Compound	Method	Remark	Eth (thermochemical, 0 K) [eV]
formation of the C2H4⁺/ZrF4⁻ ion pair in electron collisions with free ZrF4(C2H4) molecules	CCSD(T)//ωB97X-D3(BJ)	not checked against measurements	10.23
the gas-phase dissociative electron attachment e⁻ + AlMe3(AsH3) → AlMe2(AsH3)⁻ (as loosely held pieces) + CH3	PBE0-D3(BJ)//ωB97X-D3(BJ)	not checked against measurements; another form is lower in this method	2.78
the gas-phase dissociative electron attachment e⁻ + Sc(NMe2)2(OH) → Sc(NMe2)2 + OH⁻	PBE0-D3(BJ)//ωB97X-D3(BJ)	not checked against measurements	3.78
the gas-phase dissociative electron attachment e⁻ + SiMe3(iBu) → SiMe3⁻ + iBu	CCSD(T)//ωB97X-D3(BJ)	not checked against measurements	2.90
gas-phase dissociative ionization e⁻ + La(OH)(OiPr)2 → La(OH)(OiPr) + OiPr⁺ (rearranged) + 2 e⁻	r²SCAN-D4//ωB97X-D3(BJ)	not checked against measurements	10.16
the gas-phase dissociative electron attachment e⁻ + SiCl3(NEtMe) → SiCl3⁻ + NEtMe	CCSD(T)//ωB97X-D3(BJ)	not checked against measurements	1.33
the gas-phase dissociative electron attachment e⁻ + Cr(C2H4)(CO)5 → Cr(C2H4)(CO)4⁻ + CO	r²SCAN-D4//ωB97X-D3(BJ)	not checked against measurements	-0.24
the gas-phase dissociative ionization e⁻ + B(NH2)(NHtBu)2 → B(NH2)(NHtBu) + NHtBu⁺ (rearranged) + 2 e⁻	PBE0-D3(BJ)//ωB97X-D3(BJ)	not checked against measurements	9.69